First-principles data

We ran r2SCAN+rVV10 on CuAuGa2Te4 [I-42m] and found that its first-neighbor distance r(Cu–Te) is 2.54 angstrom, its first-neighbor distance r(Ga–Te) is 2.66 angstrom and its first-neighbor distance r(Au–Te) is 2.70 angstrom. When LiGeBS4 [I-4] is calculated with DFT-r2SCAN, the first-neighbor distance r(B–S) is 1.93 angstrom, the first-neighbor distance r(Ge–S) is 2.24 angstrom and the first-neighbor distance r(Li–S) is 2.43 angstrom. We ran DFT-r2SCAN on Zn2InSn2 [P4/mbm] and found that its dNN(Zn–Zn) is 2.49 angstrom, its first-neighbor distance r(Zn–Sn) is 2.88 angstrom and its first-neighbor distance r(Zn–In) is 2.92 angstrom. We ran DFT-r2SCAN on Zr2VAu [P4/mmm] and found that its first-neighbor distance r(Zr–V) is 2.90 angstrom and its first-neighbor distance r(Zr–Au) is 2.96 angstrom. We ran r2SCAN+rVV10 on Rb3NaCe3S8 [R-3m] and found that its first-neighbor distance r(Ce–S) is 2.71 angstrom, its first-neighbor distance r(Na–S) is 2.90 angstrom and its first-neighbor distance r(Rb–S) is 3.29 angstrom. When Ti5VIr6 [Immm] is calculated with DFT-r2SCAN, the first-neighbor distance r(Ti–Ir) is 2.58 angstrom and the first-neighbor distance r(Ti–V) is 2.72 angstrom. We ran DFT-r2SCAN on Ba5Ga6F2 [P-3c1] and found that its first-neighbor distance r(Ba–F) is 2.61 angstrom and its dNN(Ga–Ga) is 2.69 angstrom. When Ba2PbAs2O6 [R-3m] is calculated with DFT-r2SCAN, the first-neighbor distance r(As–O) is 1.76 angstrom, the first-neighbor distance r(Pb–O) is 2.57 angstrom and the first-neighbor distance r(Ba–O) is 2.77 angstrom. When Cr3CoN [Cmcm] is calculated with DFT-r2SCAN, the first-neighbor distance r(Cr–N) is 1.99 angstrom and the first-neighbor distance r(Cr–Co) is 2.47 angstrom. We ran DFT-r2SCAN on Zr5Ru4Ag [P4/mmm] and found that its first-neighbor distance r(Zr–Ru) is 2.82 angstrom and its first-neighbor distance r(Zr–Ag) is 3.00 angstrom. We ran DFT-r2SCAN on CaSc2Mg3 [P4/mmm] and found that its first-neighbor distance r(Sc–Mg) is 3.13 angstrom and its first-neighbor distance r(Ca–Mg) is 3.42 angstrom. We ran DFT-r2SCAN on Zr2RhZn [Amm2] and found that its first-neighbor distance r(Rh–Zn) is 2.71 angstrom and its first-neighbor distance r(Zr–Rh) is 2.74 angstrom. When Ca4In3Ge4 [C2/m] is calculated with DFT-r2SCAN, the dNN(Ge–Ge) is 2.53 angstrom, the first-neighbor distance r(In–Ge) is 2.77 angstrom and the first-neighbor distance r(Ca–Ge) is 3.06 angstrom. When ScNi9Ge2 [P4/mmm] is calculated with DFT-r2SCAN, the first-neighbor distance r(Ni–Ge) is 2.46 angstrom, the dNN(Ni–Ni) is 2.48 angstrom and the first-neighbor distance r(Sc–Ni) is 2.54 angstrom. We ran DFT-r2SCAN on SrAu2InAl [I-4m2] and found that its first-neighbor distance r(Au–Al) is 2.71 angstrom, its first-neighbor distance r(Au–In) is 2.71 angstrom and its first-neighbor distance r(Sr–Au) is 3.43 angstrom. We ran DFT-r2SCAN on SrPtGaAl2 [I4mm] and found that its first-neighbor distance r(Pt–Al) is 2.51 angstrom, its first-neighbor distance r(Pt–Ga) is 2.58 angstrom and its first-neighbor distance r(Sr–Ga) is 3.24 angstrom. When Na6CdSi2 [C2/m] is calculated with DFT-r2SCAN, the first-neighbor distance r(Cd–Si) is 2.52 angstrom, the first-neighbor distance r(Na–Si) is 2.98 angstrom and the dNN(Na–Na) is 3.09 angstrom. We ran r2SCAN+U on K4LiNp3O12 [I4/mmm] and found that its first-neighbor distance r(Np–O) is 1.88 angstrom, its first-neighbor distance r(Li–O) is 2.37 angstrom and its first-neighbor distance r(K–O) is 3.01 angstrom. We ran r2SCAN+U on NiTiF6 [Fm-3m] and found that its first-neighbor distance r(Ti–F) is 1.87 angstrom and its first-neighbor distance r(Ni–F) is 1.99 angstrom. We ran DFT-r2SCAN on CuSeO3 [P2_1/c] and found that its first-neighbor distance r(Se–O) is 1.68 angstrom and its first-neighbor distance r(Cu–O) is 1.93 angstrom. We ran r2SCAN+rVV10 on LiPaSe3 [C2/c] and found that its first-neighbor distance r(Li–Se) is 2.69 angstrom and its first-neighbor distance r(Pa–Se) is 2.72 angstrom. When MgMnV4O12 [C2] is calculated with r2SCAN+U, the first-neighbor distance r(V–O) is 1.59 angstrom, the first-neighbor distance r(Mg–O) is 2.01 angstrom and the first-neighbor distance r(Mn–O) is 2.10 angstrom. We ran DFT-r2SCAN on Mn3P2 [Pnma] and found that its first-neighbor distance r(Mn–P) is 2.34 angstrom. We ran DFT-r2SCAN on Y3Pd2Cu4 [C2/m] and found that its dNN(Cu–Cu) is 2.37 angstrom, its first-neighbor distance r(Pd–Cu) is 2.51 angstrom, its first-neighbor distance r(Y–Pd) is 3.00 angstrom and its first-neighbor distance r(Y–Cu) is 3.01 angstrom. We ran DFT-r2SCAN on Zr3Ru4Sb [R-3m] and found that its first-neighbor distance r(Zr–Ru) is 2.77 angstrom and its first-neighbor distance r(Ru–Sb) is 2.82 angstrom. When Gd2AgAl3 [R-3m] is calculated with DFT-r2SCAN, the first-neighbor distance r(Ag–Al) is 2.77 angstrom and the first-neighbor distance r(Gd–Al) is 3.26 angstrom. When ζ′-Ag2Ga is calculated with DFT-r2SCAN, the first-neighbor distance r(Ag–Ga) is 2.71 angstrom. We ran DFT-r2SCAN on Pt6Ga8Ge [R-3] and found that its first-neighbor distance r(Pt–Ga) is 2.51 angstrom and its first-neighbor distance r(Pt–Ge) is 2.60 angstrom. When Sr2Rh3Si [R-3m] is calculated with DFT-r2SCAN, the first-neighbor distance r(Rh–Si) is 2.58 angstrom and the first-neighbor distance r(Sr–Rh) is 2.95 angstrom. When LaMn2Ni3 [P6/mmm] is calculated with DFT-r2SCAN, the first-neighbor distance r(Mn–Ni) is 2.48 angstrom and the first-neighbor distance r(La–Mn) is 3.04 angstrom. When Ni2GaSi [P4/mmm] is calculated with DFT-r2SCAN, the first-neighbor distance r(Ni–Si) is 2.36 angstrom and the first-neighbor distance r(Ni–Ga) is 2.56 angstrom. We ran DFT-r2SCAN on Sc2TiZnC [P4/mmm] and found that its first-neighbor distance r(Ti–C) is 2.09 angstrom, its first-neighbor distance r(Sc–C) is 2.24 angstrom and its first-neighbor distance r(Sc–Zn) is 3.06 angstrom.